Calculated properties

Compound & System & Theory & Remark & Result \\
\hline
non-crystalline Si$_{3}$N$_{4}$ with 4.3 surface NH$_{2}$ and 4.3 surface NH per square nanometer & reaction RuO4 → RuO4* (in which the surface's Si-N bond parts) at a full inhibitor layer of hexafluoroacetylacetone (enol) (bound by Hhfac + NH2* → C5HO2F6* + NH3; 1.7 per nm²), less one molecule per cell,, 1.16 nm² cell & optB88-vdW//r²SCAN+rVV10 & not checked against measurements; a structure isn't fully relaxed; from a constrained structure, not a true saddle; its edge-sharing tetrahedra may be unusually reactive; one patch of a glass that a learned potential made; the slab has a lower form & E$_{TS}$ − E(separated reactants) 2.56 eV; activation energy E$_{a}$ referenced to the adsorbed state 3.41 eV; ΔE‡ shift of the TS level by the inhibitor (inhibited − uninhibited, best site on each) 2.37 eV \\
amorphous SiO2 with 4.1 OH per nm² & reaction O-[C4H12NSi]* + Hf(NO3)4 → O-Hf(NO3)3* + [C4H12NSi]NO3 at a full inhibitor layer of bis(dimethylamino)dimethylsilane (bound by SiMe2(NMe2)2 + H* → SiC4H12N* + C2H7N; 2.1 per nm²), less one molecule per cell,, 1.45 nm² cell & optB88-vdW//r²SCAN+rVV10 & not checked against measurements; one patch of a glass that a learned potential made; the reference layer relaxed to a lower form; the slab has a lower form & E$_{TS}$ − E(separated reactants) 0.89 eV; activation energy E$_{a}$ referenced to the adsorbed state 1.99 eV; reaction energy from the separated reactants to the adsorbed products -0.32 eV; reaction energy from the separated reactants to the separated products 0.96 eV \\
clean Ru(0001) surface & reaction HfCl4 → HfCl3* + Cl* at a full inhibitor layer of ethanol (bound by EtOH → C2H5O* + ½ H2; 5.7 per nm²), less one molecule per cell,, 1.57 nm² cell & r²SCAN+rVV10 & not checked against measurements; a higher saddle may lie on the way; an unconfirmed saddle; the inhibitors move aside, over an unknown barrier & E$_{TS}$ − E(separated reactants) -2.92 eV; ΔE‡ shift of the TS level by the inhibitor (inhibited − uninhibited, best site on each) -0.10 eV \\
a-Si$_{2}$N$_{2}$O & reaction Si-O + HF → Si-F + H-O of one molecule with one Si-O bond, lowest found in a search over such bonds & r²SCAN+rVV10 & barely checked against measurements; a learned potential made the glass; probably about 0.2 eV too low, to judge by coupled cluster on molecules; the molecule may have easier ways to react; the attacked bond doesn't fully break & transition state energy E$_{TS}$ (referenced to the free gas and pristine glass) 0.01 eV \\
clean Mo(110) surface & reaction Ru(tmm)(CO)3 → C7H5O3Ru* + H* (by C-H scission; Ru(tmm)(CO)3 = tricarbonyl(trimethylenemethane)ruthenium) at a full inhibitor layer of pyridine (bound by pyridine → C5H4N* + ½ H2; 4.6 per nm²), 1.54 nm² cell & optB88-vdW//r²SCAN+rVV10 & not checked against measurements & E$_{TS}$ − E(separated reactants) 2.15 eV; activation energy E$_{a}$ referenced to the adsorbed state 2.76 eV; ΔE‡ shift of the TS level by the inhibitor (inhibited − uninhibited, best site on each) 6.43 eV; reaction energy from the separated reactants to the adsorbed products 0.98 eV \\
TiN(100) (clean surface) & reaction Ru(PhEt)(Et-chd) → Ru(PhEt)* + Et-chd* (Ru(PhEt)(Et-chd) = (1-ethyl-1,4-cyclohexadiene)(ethylbenzene)ruthenium) at a full inhibitor layer of butylphosphonic acid (bound by BuPO3H2 → PC4H10O3* + ½ H2; 5.6 per nm²), less one molecule per cell,, 1.78 nm² cell & rev-vdW-DF2//r²SCAN+rVV10 & not checked against measurements; a surface atom is drawn up, over an unknown barrier; from a constrained structure, not a true saddle; its electronic state is in doubt & E$_{TS}$ − E(separated reactants) 8.38 eV; activation energy E$_{a}$ referenced to the adsorbed state 8.90 eV; ΔE‡ shift of the TS level by the inhibitor (inhibited − uninhibited, best site on each) 7.99 eV \\
non-crystalline Al$_{2}$O$_{3}$ with 7.2 surface OH groups per square nanometer & reaction [CH3S]* + Mo(CO)6 → [CH3S]Mo(CO)5* + CO at a full inhibitor layer of methanethiol (bound by MeSH + OH* → CH3S* + H2O; 4.5 per nm²), less one molecule per cell,, 1.11 nm² cell & optB88-vdW//r²SCAN+rVV10 & not checked against measurements; an unconfirmed saddle; one patch of a glass that a learned potential made; the slab has a lower form & E$_{TS}$ − E(separated reactants) 0.22 eV; activation energy E$_{a}$ referenced to the adsorbed state 1.06 eV \\
a-Zn$_{2}$SiO$_{4}$ & reaction Si-O + HF → Si-F + H-O of one molecule with one Si-O bond, at one 1.6 Å bond picked for a low transition state, with the attacked Si bonded to 4 O, and the leaving O to 1 Si and 1 Zn at an angle of 109° to the bond & PBE0-D3(BJ) on r²SCAN+rVV10 geometries & barely checked against measurements; a learned potential made the glass; other bonds change too; probably about 0.2 eV too low, to judge by coupled cluster on molecules; the search is unsure in glasses with a metal; a higher saddle may lie on the way & transition state energy E$_{TS}$ (referenced to the free gas and pristine glass) -0.45 eV \\